AgInSnS4 [Imma] / PBEsol, with the gap widened to HSE06's / electronic dielectric constant with a scissor shift to the HSE06 band gap: 7.5 / static dielectric constant ε0 with a scissor correction to the HSE06 gap: 13.3
SbAs3Te6 [Cm] / HSEsol / total magnetic moment per atom: 0.00 Bohr magnetons per atom
SrLa5Bi6 [C2/m] / r2SCAN+rVV10 / formation energy per atom: -1.23 eV/atom
delafossite YCuO2 [R-3m] / an optimally tuned hybrid (PBE-based) / tuned short-range Fock exchange fraction α: 27.8 % / quadratic spread of the Wannier function used to tune the functional: 1.20 Å²
Al2VO5 [Pnnm] / r²SCAN / formation energy per atom: -2.97 eV/atom
LuAgTe2 [P3m1], (10-11) surface / r²SCAN / surface energy per unit area: 0.33 J m-2
Cs2Fe2ZrMo6O24 [P-1] / r2SCAN+U / bulk modulus K: 29 GPa
VIrBe4 [F-43m], (110) surface / r²SCAN / surface energy per unit area: 2.78 J m-2